Computed values

We ran DFT-r2SCAN on Ba5Pt2Sn in I4/mcm and found that its calculated band-gap energy (incl. SOC) is 0.00 eV. When Hf6SnSb in Pm-3 is calculated with DFT-r2SCAN, the calculated band-gap energy (incl. SOC) is 0.00 eV. We ran DFT-HSE06 on Bi2SbAs3 in Pmmn and found that its calculated band-gap energy (incl. SOC) is 0.00 eV. When Ba2Hg3Sb2 in C2/m is calculated with DFT-HSE06, the calculated band-gap energy (incl. SOC) is 0.00 eV. When NaCmMo2O8 in I-4 is calculated with DFT-r2SCAN, the calculated band-gap energy (incl. SOC) is 2.75 eV. When Sr2Pd6AuGe in C2/m is calculated with DFT-r2SCAN, the calculated band-gap energy (incl. SOC) is 0.00 eV. We ran DFT-r2SCAN on NbMnIr2 in P4/mmm and found that its calculated band-gap energy (incl. SOC) is 0.00 eV. When BaAu10Bi in Pmmm is calculated with DFT-r2SCAN, the calculated band-gap energy (incl. SOC) is 0.00 eV. When Hf3VIn2C2 in P3m1 is calculated with DFT-r2SCAN, the calculated band-gap energy (incl. SOC) is 0.00 eV. We ran DFT-r2SCAN on HfZrRh2Cu2In2 in P-4m2 and found that its calculated band-gap energy (incl. SOC) is 0.00 eV. We ran DFT-r2SCAN on Au5Cd8 in I-43m and found that its calculated band-gap energy (incl. SOC) is 0.00 eV. We ran DFT-r2SCAN on VPd5Pt4 in C2/m and found that its calculated band-gap energy (incl. SOC) is 0.00 eV. As measured, LuOs3B2 (P6/mmm) has a band gap of 0 eV (CaCu5 type, a metal, no gap). We ran DFT-r2SCAN on LuOs3B2 in P6/mmm and found that its calculated band-gap energy (incl. SOC) is 0.00 eV. When La2Pt6BSb in Cm is calculated with DFT-r2SCAN, the calculated band-gap energy (incl. SOC) is 0.00 eV. When Mg3PtAl3Sn2 in P-62m is calculated with DFT-r2SCAN, the calculated band-gap energy (incl. SOC) is 0.00 eV. When Sn3Se in Pmm2 is calculated with DFT-HSE06, the calculated band-gap energy (incl. SOC) is 0.00 eV. Measurements on CuSbSe2 (phase not stated) find a band gap of 1.1 eV (approximate). We ran DFT-HSE06 on CuSbSe2 in Pm and found that its calculated band-gap energy (incl. SOC) is 0.00 eV. We ran DFT-HSE06 on Zr2Rh5Sb in Pbam and found that its calculated band-gap energy (incl. SOC) is 0.00 eV. We ran DFT-r2SCAN on Y2Zn2Te in R-3m and found that its calculated band-gap energy (incl. SOC) is 0.00 eV. We ran DFT-r2SCAN on TiTaRhAu in P4mm and found that its calculated band-gap energy (incl. SOC) is 0.00 eV. We ran DFT-r2SCAN on Pd8PtBi2 in Immm and found that its calculated band-gap energy (incl. SOC) is 0.00 eV. When Y5AsTe4 in I4/mmm is calculated with DFT-HSE06, the calculated band-gap energy (incl. SOC) is 0.00 eV. We ran DFT-HSE06 on CuAsTe in C2/m and found that its calculated band-gap energy (incl. SOC) is 0.00 eV. When Au4Sb2Te3 in C2/m is calculated with DFT-HSE06, the calculated band-gap energy (incl. SOC) is 0.00 eV. We ran DFT-HSE06 on AgSn2As3 in Cc and found that its calculated band-gap energy (incl. SOC) is 0.00 eV. We ran DFT-r2SCAN on PdSn5 in I4/mcm and found that its calculated band-gap energy (incl. SOC) is 0.00 eV. When MgSc6Te8 in Fm-3m is calculated with r2SCAN+rVV10, the calculated band-gap energy (incl. SOC) is 0.00 eV. We ran DFT-r2SCAN on RuPtP in F-43m and found that its calculated band-gap energy (incl. SOC) is 0.00 eV. When Ca2SnBiN in P4/mmm is calculated with DFT-HSE06, the calculated band-gap energy (incl. SOC) is 0.00 eV. When ScTa2C3 in Immm is calculated with DFT-r2SCAN, the calculated band-gap energy (incl. SOC) is 0.00 eV. When Pd7SnSb2As2 in I4/mmm is calculated with DFT-HSE06, the calculated band-gap energy (incl. SOC) is 0.00 eV. When Sc2HfCu4Ge4 in Immm is calculated with DFT-r2SCAN, the calculated band-gap energy (incl. SOC) is 0.00 eV.